Computed values

monoclinic Ge2Sn2TeSSe2 (Cm), at 0.5 GPa by r²SCAN+rVV10 -> volume 25.7 Å³ per atom
tetragonal OCl2 (I41/amd), at 1 GPa by GLLB-SC (remark: doubtful) -> hole conductivity effective mass (directional harmonic mean) 3.073 mₑ
cubic perovskite GeTiO3 by DFT-HSE06 -> absorption edge at α = 10 μm⁻¹ 4.160 eV, reflectance (589 nm) 21.66 %, optical constant n at 589 nm 2.741, imaginary part of the refractive index at 589 nm 0.000, optical constant n at 193 nm 2.525, imaginary part of the refractive index at 193 nm 2.310
tetragonal YSc4Pt5 (P4/mmm) by vdW-DF2 (remark: doubtful) -> electronic DOS in a window of about ±0.2 eV centered on the Fermi energy 0.556 states/eV per atom